An F atom (in C4F5; bonded to C; F-C 1.37 Å; one of 3 alike) of reacted hexafluorobutadiene (split into C4F5 (on N) and F (on Si)) on amorphous Si3N4 with 4.3 NH2 and 4.3 NH per nm² (coverage 0.86 per nm²) was studied in HSE06 ΔSCF on r2SCAN+rVV10 geometries (remark: its lab check passed, but had no case like this; one small patch, and a learned potential made the glass; the surface is metastable, as it has a lower form; other products may be lower; less sure, as electrons probably drifted into a level that the hole pulls down), where its F 1s XPS peak position on a binding-energy scale zeroed at the adsorbate-free surface's vacuum level and calibrated with one measured line equals 691.02 eV. Ba3Rh4Ge16 (I4/mmm, no. 139) (after r2SCAN structural relaxation) was studied in LAK + Boltzmann transport with a constant mean free path (remark: not checked against measurements), where its transverse orbital magnetoresistance Δρ/ρ at Bλ = 100 T nm (averaged over three axes) equals 7.7 %, its transverse orbital magnetoresistance Δρ/ρ at Bλ = 1000 T nm (averaged over three axes) equals 150 %, its longitudinal orbital MR ratio [ρ(B) − ρ(0)]/ρ(0) at Bℓ = 100 T nm, three-axis mean equals 3.2 % and its longitudinal orbital MR ratio [ρ(B) − ρ(0)]/ρ(0) at Bℓ = 1000 T nm, three-axis mean equals 35 %. Within r2SCAN+rVV10, the ligand transfer F* + SiCl2(CH3)2 → Cl* + SiFCl(CH3)2, which hands Cl to a top Si atom (originally bonded to 3 O and 1 F) on α-cristobalite SiO2(101) with 4.9 F per nm² (1.63 nm² cell) is found to have a TS Bader partial charge on the reacting F atom of -0.91 e and a TS Bader partial charge on the reacting Cl atom of -0.73 e. The Si_N defect in InAl7N8 (Cm, no. 8) (ordered compound, not a random alloy, Wyckoff site 2a, 4 × Al at d_avg = 1.94 Å) was studied in DD-RSH-CAM (remark: a further charge may be stable; this method missed its lab check), where its max. stable charge state q equals 5 e and its lowest stable charge state equals -1 e. An In atom (bonded to 5 O; 3.27 Å from the defect) at an O vacancy holding one H (charge -1; as H on metal; the missing O was bonded to 1 In and 3 Zn; nearest metals In at 1.4 Å, Zn at 2.2 Å, Zn at 2.4 Å, Zn at 3.0 Å and In at 3.2 Å) in non-crystalline InGaZnO4 was studied in LAK on r2SCAN geometries (remark: such values missed their lab check, which had only other elements; a learned potential made the glass; metals trap two of the electrons, and in HSE06 such forms are almost never as stable as charge +1; includes a lasting rearrangement of the glass), where its C_Q (e²qQ/h) of ¹¹⁵In equals -188 MHz. Within r2SCAN+rVV10//rev-vdW-DF2, the reaction Ir(acac)3* → Ir(CH3C(O)CC(CH3)O)(acac)2* + H* on Ir(111) precovered with 1.2 acac per nm² (1.61 nm² cell, acac: acetylacetonate) (remark: the same calculation in rev-vdW-DF2 missed its lab check on clean surfaces' barriers) is found to have an activation energy (Ea) relative to the adsorbed reactant state of 0.30 eV and a change in transition-state energy from the clean surface, with both energies relative to the gas of 0.32 eV. Within ωB97M-V//ωB97X-D3(BJ) (ωB97X-V for some structures), the reactant complex of the gas-phase oxidative addition Ru(cymene) + H2O → RuH(cymene)(OH) (triplet; cymene: p-cymene) (remark: not checked against measurements) is found to have an enthalpy at 298 K with respect to the infinitely separated reactants of -48.3 kJ mol⁻¹. BaCuSb (P63/mmc, no. 194) (after r2SCAN structural relaxation) was studied in r2SCAN meta-GGA (remark: without dispersion, so weakly bound layers or chains may lie too far apart; its Fermi surface is small, so slight doping could change this greatly; it has a gap, or nearly one, in some functional, so may be no metal), where its (ρ₀λ)_a, constant mean free path equals 310 ×10⁻¹⁶ Ω m², its ρλ along the c axis at constant λ equals 698 ×10⁻¹⁶ Ω m² and its resistivity-mean free path product ρλ in the constant-λ approximation (from the orientationally averaged conductivity) equals 380 ×10⁻¹⁶ Ω m². Within ωB97X-D3(BJ), gaseous GaF3(SMe2) (name: (dimethyl sulfide)trifluorogallium) is found to have a largest angle subtended at Ga by F and S of 103 deg. the copper vacancy at the aluminum/copper-terminated (001) face of CuAl in the C2/m structure (β = 125° unit cell, ideal cut with the energetically most stable termination) was studied in RPBE (remark: the same calculation in r2SCAN missed its lab check on pure metals' adatoms), where its Em∥, migration barrier in the [0-10] direction equals 0.56 eV and its activation energy for diffusion along [0-10] (formation + migration), stoichiometric crystal at 300 °C equals 0.78 eV. Within r2SCAN meta-GGA, the O_Si defect in diamond cubic silicon (charge -1, C2v symmetry, local vibrational mode: the highest of 2, an asymmetric Si-O-Si stretch) is found to have a mode kinetic energy fraction on the defect O of 0.78, a kinetic energy fraction of the mode localized on the larger contributor of the 2 Si neighbors at 1.68 Å from the defect O of 0.11, a fraction of the mode's kinetic energy on a Si atom 1.68 Å from the defect's O atom (smaller fraction of 2 such atoms) of 0.11 and an angle between ⟨110⟩ and the displacement of the defect O atom of 0 deg. the reaction Ru(cymene)(tmm)* + O* → Ru(cyclo[C(C(CH3)2)CHCHC(CH3)CHCH])(tmm)* + OH* on Ru(0001) (cymene: p-cymene, tmm: trimethylenemethane) was studied in rev-vdW-DF2 (remark: this method missed its lab check; only an estimate, as no saddle converged), where its activation energy relative to the separately adsorbed reactants equals 1.37 eV.